At the HSE level, a near-interface oxygen vacancy in the a-Al₂O₃/ZnO(11-20) stack (site in the amorphous Al₂O₃ film, 5.3 Å off interface 2, CN = 3 (Al)) (remark: one site in one model; shallow levels aren't counted; a nearby site is lower; a lower state of another sort isn't counted; a lower structure may be missing) shows a stable charge state across the ZnO band gap of 2 e.